Calculated properties

thermal ALD of Ru on Ru(10-15) from Ru(tmm)(CO)3, then O2, doses: 10 Pa for 2 s then 100 Pa for 10 s, with 5 s purges, tmm: trimethylenemethane / a mean-field microkinetic model on r²SCAN+rVV10//rev-vdW-DF2 (worse than guessing on published processes) (remark: this model missed its lab check; every site acts as a step edge in the model; the precursor already loosens a ligand as it lands; the model has no sink for the precursor's carbon, so any that stays limits growth; saturation is unsure, as dense layers rebuild the surface; self-limited growth) / net Ru gain per ALD cycle at a substrate temperature of 200 °C: 5.8 atoms/nm² / net Ru gain per ALD cycle at a substrate temperature of 300 °C: 6.5 atoms/nm² / net Ru gain per ALD cycle at a substrate temperature of 400 °C: 6.3 atoms/nm²